First-principles data

strontium lead zirconium selenide (SrPb$_{3}$Zr$_{4}$Se$_{12}$) (space group Pm, #6) by PBEsol (remark: doubtful: the cell and its end members may not have kept one structure) -> enthalpy of mixing ΔH$_{mix}$ from the Pnma end members SrZrSe$_{3}$ and PbZrSe$_{3}$ 11.29 meV per atom